{"compound": "bare (001) surface of monoclinic HfO2", "system": "surface Hf atom (bonded to 5 O, and to O of the adsorbate; 0.9 Å below the adsorbate-free surface's top heavy atom; one of 2 alike) beside reacted EtOH (split into C2H5O (on Hf) and H (on O)), coverage 0.95 × 10¹⁴ cm⁻²", "method": "r2SCAN+rVV10", "remark": "the surface is metastable, as it has a lower form; other products may be lower", "minimum Hf–O bond length [Å]": 2.03, "longest Hf-O bond distance [Å]": 2.23, "r(Hf_surf–O_ads) [Å]": 2.20}
{"compound": "polar orthorhombic (Pca21) ZrO2 with Be on 3.12% of the cation sites and compensating vacancies on 1.56% of the O sites", "system": "(001) film at 0% biaxial strain, one quasi-random Zr31BeO63 cell", "method": "HSE06 on r2SCAN+rVV10 geometries", "remark": "not checked against measurements", "calculated band gap (counting any defect levels) [eV]": 5.18}
{"compound": "Se-site P in free-standing 2H-MoSe2 single layer", "method": "rev-vdW-DF2", "remark": "a lower bound, as the guest's own compounds aren't counted; not checked against measurements", "neutral-defect formation energy (molybdenum-rich, P from black phosphorus) [eV]": 0.50, "neutral-defect formation energy (selenium-rich, P from black phosphorus) [eV]": 1.42}
{"compound": "the reactant complex of the gas-phase addition WO2Cl2 + NH3 → WO(NH2)(OH)Cl2", "system": "singlet", "method": "PW6B95-D3(BJ)//ωB97X-D3(BJ)", "remark": "not checked against measurements", "H_rel (298 K, separated reactants as zero) [kJ/mol]": -77.0}